## (11-20)-oriented ordered Sn0.5Ge0.5S0.5Se0.5 surface (space group #160), 6.0 Å thick
PBE0@PBE results
ionisation energy: 5.60 eV

## tantalum zinc sulfide Ta2ZnS4 (space group #164), two-dimensional crystal, layer number N = 1
LDA results
ionisation energy: 5.64 eV

## tungsten(VI) sulfide (space group #130), two-dimensional crystal, layer number N = 1
r²SCAN+D3(BJ) results
ionisation energy: 5.96 eV

## Ga3AlP2As2 (space group R3m), (11-20) surface, 3.9 Å film
PBEsol results
ionisation energy: 5.52 eV

## (11-20)-oriented ordered In0.5Ga0.5As0.5Sb0.5 surface (space group #156), 4.3 Å thick
r²SCAN results
ionisation energy: 5.41 eV

## ordered K0.5Na0.5H, (110)-oriented film, approximately 10 Å thick, {100} in cubic notation
HSE06@PBE results
ionisation energy: 4.48 eV

## (100)-oriented beta-NaFeO2-type zinc germanium dinitride surface, 10.9 Å thick
LDA results
ionisation energy: 5.64 eV

## (100)-oriented ordered InTe0.5S0.5 surface (space group #31), 8.4 Å thick
PBE results
ionisation energy: 5.30 eV

## w-BN (space group P63mc), (11-20) surface, 3.8 Å film
LDA results
ionisation energy: 6.42 eV

## lead tin oxide PbSnO2 (space group #119), two-dimensional crystal, 2-layer
rVV10 results
ionisation energy: 4.47 eV

## (10-11)-oriented carbon surface (space group #148), H-capped slab of thickness 10.2 Å
PBE results
ionisation energy: 4.07 eV

## titanium tin sulfide TiSnS4 (space group #74), (110) slab, 10.2 Å thick
rSCAN results
ionisation energy: 6.58 eV

## ordered Hf0.5Zr0.5S2 (space group #12), two-dimensional crystal, layer number N = 1
PBE+D3(BJ) results
ionisation energy: 6.36 eV

## AsBiBrNa (space group #160), two-dimensional crystal, layer number N = 1
PBE+D3(BJ) results
remark: doubtful
ionisation energy: 4.14 eV

## YScN2 (space group C2/m), (010) surface, 5.0 Å film
RPBE results
ionisation energy: 2.43 eV

## CsCNS (space group Pnma), (100) surface, 4.0 Å film
PBEsol results
ionisation energy: 5.88 eV

## wurtzite InSb (space group P63mc), (11-20) surface, 9.2 Å film
LDA results
ionisation energy: 4.86 eV
experiment: InSb (F-43m): ionisation energy 4.8 eV (photoemission threshold)

## SSeW (space group #8), two-dimensional crystal, 2-layer
LDA results
remark: doubtful
ionisation energy: 5.07 eV

## BiSbSeTe2 (space group #160), two-dimensional crystal, 2-layer
LAK results
remark: doubtful
ionisation energy: 4.90 eV

## In2PAs (space group R3m), (11-20) surface, 8.6 Å film
r²SCAN results
ionisation energy: 5.31 eV

## SSb2SeTe (space group #6), two-dimensional crystal, layer number N = 1
HSE06@PBE results
remark: doubtful
ionisation energy: 5.34 eV

## (110)-oriented HINaRb surface (space group #99), 12.3 Å thick
rSCAN results
ionisation energy: 4.91 eV

## ordered GaSe0.5S0.5 (space group #164), two-dimensional crystal, layer number N = 1
PBE+D3 results
remark: doubtful
ionisation energy: 6.18 eV

## (001)-oriented diamond cubic elemental silicon surface, H-capped slab of thickness 4.1 Å
PBEsol results
ionisation energy: 5.58 eV

## (10-10)-oriented wurtzite carborundum surface, H-capped slab of thickness 8.0 Å
LDA results
ionisation energy: 5.16 eV

## (010)-oriented stannous sulfide surface (space group #62), 6.0 Å thick
r²SCAN results
ionisation energy: 5.01 eV
experiment: SnS (Pnma): ionisation energy 4.71 eV (single crystal, 300 K, XPS)

## (11-20)-oriented lanthanum lutetium oxide surface (space group #156), 5.6 Å thick
PBEsol results
ionisation energy: 4.00 eV

## (010)-oriented ordered Hf0.5Zr0.5O2 surface (space group #7), 15.1 Å thick
PBEsol results
ionisation energy: 7.09 eV

## ordered HfSnTe0.5S1.5Se2, two-dimensional crystal
WC results
remark: doubtful
ionisation energy: 6.02 eV

## AsCl2PSn2 (space group #6), two-dimensional crystal, layer number N = 1
HSE06+D3(BJ)-ATM results
remark: doubtful
ionisation energy: 6.25 eV

## Ge2Sc2Se5 (space group #164), two-dimensional crystal, layer number N = 1
LDA results
ionisation energy: 6.17 eV

## (11-20)-oriented ordered Mg0.5Zn0.5O surface (space group #156), 8.2 Å thick
LDA results
ionisation energy: 6.01 eV